First-principles data

Task: estimate the PBEsol result for Si: the Si(001) surface with 3 N and 2 O added, structure 87f17d.
Answer: energy from the start -3.97 eV